Simulation summary

Ti8C5 [R-3m, #166]
functional: optB86b-vdW
remark: doubtful: the average over energy may be far from the value at the Fermi level itself, and can even change the other way
density of states within about 0.4 eV of the Fermi level: 0.522 states/eV per atom

SrAu2Ga [P63/mmc, #194], substitutional platinum on the gold site, 1 in 16
functional: hybrid DFT (HSE06)
density of states within about 0.4 eV of the Fermi level: 0.373 states/eV per atom

RuIrNi2Al4 [R-3m, #166], substitutional platinum on the iridium site, 1 in 4
functional: optB88-vdW
density of states within about 0.4 eV of the Fermi level: 0.480 states/eV per atom

Pd3Au3Ag3In4Sn2 [R3, #146]
functional: r²SCAN-L
density of states within about 0.4 eV of the Fermi level: 0.331 states/eV per atom

MgLa2Y [I-4m2, #119], neutral vacant lanthanum site (site 1 of 2), 36-atom cell
functional: DFT (r2SCAN)
density of states within about 0.4 eV of the Fermi level: 1.416 states/eV per atom

CrAu8 [I4/mmm, #139]
functional: DFT (r2SCAN)
density of states within about 0.4 eV of the Fermi level: 0.318 states/eV per atom
spin polarisation near the Fermi level: 0.22 %
largest spin moment on one atom: 3.987 μB

BaNi4O8 [R-3m], Bi substituting for Ni (site 1 of 2), 25% Bi
functional: PBEsol+SOC
density of states within about 0.4 eV of the Fermi level: 0.240 states/eV per atom
net spin moment of the cell: 2.997 μB
largest spin moment on one atom: 0.697 μB
largest orbital moment on one atom, in size: 0.060 μB

LuMn4Al8 [C2/m, #12], substitutional nickel on the aluminum site (14-fold site), 1 in 16
functional: r²SCAN+rVV10
density of states within about 0.4 eV of the Fermi level: 0.666 states/eV per atom

Ce2YCd9 [Immm, #71]
functional: DFT (r2SCAN)
density of states within about 0.4 eV of the Fermi level: 0.536 states/eV per atom
spin polarisation near the Fermi level: 37.66 %
largest spin moment on one atom: 0.997 μB

Au7CuIn2Sb2 [C2/m, #12]
functional: hybrid DFT (HSE06)
density of states within about 0.4 eV of the Fermi level: 0.313 states/eV per atom

Ta3W2 [I4/mmm, #139], substitutional molybdenum on the tungsten site, 1 in 10
functional: r²SCAN+SOC
density of states within about 0.4 eV of the Fermi level: 0.901 states/eV per atom

Hf7NbRh2Zn2 [Cm], close pair
functional: HISS
density of states within about 0.4 eV of the Fermi level: 0.449 states/eV per atom